{"formula": "Y2TiRh3", "sg": "P4/mmm", "xc": "r²SCAN", "c-axis resistivity–mean free path product [10⁻¹⁶ Ω m²]": 11.88}
{"formula": "ordered Ga0.125Al0.875N", "sg": "Cmmm", "xc": "PET-OMat-S (machine-learned potential)", "atomic volume [Å³ per atom]": 8.6}
{"formula": "Co2AlSi2", "sg": "P-3m1", "case": "+3% biaxial strain parallel to (0001), zero out-of-plane strain", "xc": "MS-PBEl", "density of electronic states g(E) within roughly 0.2 eV on either side of the Fermi level [states/eV per atom]": 0.337, "strain-induced change in total energy [meV per atom]": 25.97, "half-trace of the in-plane stress tensor (compression negative) [GPa]": 10.77}
{"formula": "Sr2As2O2TeSe2", "sg": "C2/m", "xc": "HSE06", "calculated band gap [eV]": 1.18}